At the r2SCAN meta-GGA level, Cs₃(B₁₂H₁₂)Cl (R3̄m) shows an energy of formation of -0.56 eV/atom.
According to r2SCAN+U, Ac2AgNiO6 (P21/c) has an energy of formation of -2.20 eV/atom.
According to r2SCAN meta-GGA, La₂MnNi₉ (Cmmm) has an energy of formation of -0.24 eV/atom.
At the r2SCAN+rVV10 level, CaZnSb₂ (Pnma) shows an energy of formation of -0.62 eV/atom.
At the r2SCAN meta-GGA level, Hf₂WNi (P4/mmm) shows an energy of formation of -0.14 eV/atom.
At the r2SCAN meta-GGA level, BaSi₇P₁₀ (P1) shows an energy of formation of -0.37 eV/atom.
According to r2SCAN+rVV10, C₅H₄O₂ (Pna2₁) has an energy of formation of -0.29 eV/atom.
At the r2SCAN meta-GGA level, ScZrRu₂ (Fm3̄m) shows an energy of formation of -0.71 eV/atom.
At the r2SCAN meta-GGA level, Ba₂Au₃As (Fmmm) shows an energy of formation of -0.91 eV/atom.
At the r2SCAN meta-GGA level, Sc₃Cr₂Mn₇ (C2) shows an energy of formation of -0.03 eV/atom.
At the r2SCAN+rVV10 level, Sr₃OSe₂ (C2/c) shows an energy of formation of -2.50 eV/atom.
According to r2SCAN meta-GGA, Sr₁₃Ir₂ (P1̄) has an energy of formation of -0.14 eV/atom.
At the r2SCAN+rVV10 level, K₂ZrTeS₂ (Cmcm) shows an energy of formation of -1.58 eV/atom.
At the r2SCAN+rVV10 level, Tl₂Ag₂PuTe₄ (C2/m) shows an energy of formation of -0.57 eV/atom.
According to r2SCAN meta-GGA, BaPtAl (Pnma) has an energy of formation of -0.83 eV/atom.
According to r2SCAN meta-GGA, Pu₂Pt (Pnma) has an energy of formation of -0.73 eV/atom.